When α-Mg2P2O7 is calculated with HSE06 hybrid DFT, the computed least direct gap is 7.33 eV and the computed band gap with spin-orbit coupling is 7.28 eV.
When Ba3 Gd1 O9 Re2 (#194) is calculated with HSE06 hybrid DFT, the computed least direct gap is 0.63 eV.
When Rb2CrSnF6 (C2/m) is calculated with HSE06 hybrid DFT, the computed least direct gap is 3.38 eV and the computed band gap with spin-orbit coupling is 3.24 eV.
We ran HSE06 hybrid DFT on S3 Sr1 Th1 (#62) and found that its computed least direct gap is 2.84 eV, its computed band gap with spin-orbit coupling is 2.82 eV and its computed least direct gap with spin-orbit coupling is 2.82 eV.
We ran r²SCAN+rVV10 on NaTlCuCl6 (C2) and found that its computed least direct gap is 1.03 eV and its computed band gap with spin-orbit coupling is 1.02 eV.
When K2 O4 U1 (#55) is calculated with HSE06 hybrid DFT, the computed least direct gap is 4.02 eV, the computed band gap with spin-orbit coupling is 3.65 eV and the computed least direct gap with spin-orbit coupling is 3.67 eV.
When B1 O12 S3 Y1 (#15) is calculated with HSE06 hybrid DFT, the computed least direct gap is 7.57 eV and the computed band gap with spin-orbit coupling is 7.57 eV.
We ran HSE06 hybrid DFT on Cr1 Ge1 K1 S3 (#11) and found that its computed least direct gap is 1.64 eV.